Simulation summary

At the r2SCAN with a full core hole level, an O atom (neighbours Ga at 1.89 Å (which has 5 O), Zn at 2.02 Å (4 O), Zn at 2.06 Å (4 O), In at 2.20 Å (6 O)) in In-Ga-Zn oxide (amorphous, 2:1:3 metal atomic ratio) (defect-free, quenched sample 1, 1 eV broadening, energy scale calibrated to ZnO's measured peak) (remark: such values missed their lab check; a learned potential made the glass) shows an oxygen K-edge XAS onset (0.25 Mb cross-section threshold) of 532.22 eV, an O K-edge XAS centroid (528–548 eV) of 538.78 eV, an O K-edge XAS peak position (1st of 2 peaks) of 534.5 eV and a position of the 2nd of 2 oxygen K-edge absorption peaks of 539.4 eV.
At the r2SCAN+rVV10 level, Li+Si co-substituted AlN in the zinc blende structure (cation site fractions: Li 8.33%, Si 16.7%) (stress-free, one quasi-random Al36Si8Li4N48 cell) (remark: not checked against measurements) shows an energy above the wurtzite phase of 86.1 meV per formula unit.